Calculated properties

BHBr$_2$(a) → BBr$_2$(a) + H(a) on the Mo(111) facet by harmonic transition-state theory on r2SCAN+rVV10//rev-vdW-DF2 (remark: the same calculation in rev-vdW-DF2 missed its lab check on barriers; only an estimate, as no saddle converged; a reactant or product has no intact minimum; further bonds break past the saddle) → log10(k$_1$/s⁻¹), forward step, T = 200 °C 6.4, log10(k$_1$/s⁻¹), forward step, T = 300 °C 7.6, log10(k$_1$/s⁻¹), forward step, T = 400 °C 8.5, log10 of the probability of reaction per surface impingement from the gas at 300 °C 0.0
monoclinic HfO$_2$, substitutional W impurity at the Hf site by r2SCAN with HSE06 band edges (remark: spin-orbit coupling matters here, and is left out; less sure for a partly filled d or f shell; a charge may not be stable; the host's gap may be too narrow) → acceptor ionization energy (0/−) 5.03 eV, transition level ε(0/−) measured down from the CBM 0.66 eV, transition level ε(−/2−) measured from the VBM 5.27 eV, transition level ε(−/2−) measured down from the CBM 0.42 eV